{"formula": "(111)-oriented nickel monoboride surface", "sg": "Cmcm", "xc": "RPBE", "DFT-RPBE adsorption energy E_ads of H [eV]": -0.26}
{"formula": "Zn3Al2Sn3N8", "sg": "Pc", "xc": "DD-RSH-CAM with spin-orbit coupling", "theoretical energy band gap [eV]": 2.32}
{"formula": "BiAuO2", "sg": "Pnma", "xc": "r2SCAN", "modulus of rigidity (G) [GPa]": 20, "tensile modulus [GPa]": 54}
{"formula": "YZn", "sg": "Cmcm", "xc": "r2SCAN", "theoretical density [g/cm^3]": 5.46, "formation energy with respect to competing phases [meV/atom]": 31, "atomization energy per atom [eV atom⁻¹]": 3.15, "electronic density of states at the Fermi level N(EF) [per eV per atom]": 0.87}
{"formula": "NiIrGa3", "sg": "P3m1", "xc": "r²SCAN+rVV10", "volume [Å3/atom]": 14.7}
{"formula": "(331)-oriented Cs2AgNdCl6 surface", "sg": "Fm-3m", "xc": "r²SCAN+rVV10", "remark": "perhaps lowered by a distortion", "surface energy γ [J/m2]": 0.32}
{"formula": "HfZrGe", "sg": "P4/mbm", "xc": "r2SCAN", "total magnetic moment per atom [μ_B/atom]": 0.00}
{"formula": "zinc iodide", "sg": "Ibam", "case": "Li at the Zn position (LiZn)", "xc": "the study of a defect (r²SCAN+rVV10, against HSE06's band edges, with one trapped carrier's self-interaction removed)", "energy of formation of the defect with the Fermi energy at the gap centre, in the growth limit that favours it [eV]": 0.77}